First-principles data

* 4H-SiC (space group P63mc), Mg on Si's site next to interstitial C, 4H polytype, charge 0, C1 symmetry: DFT (r2SCAN) (remark: the structure may be metastable in r2SCAN) bond length C-C (at the defect) 1.238 Å, net spin moment 0 μB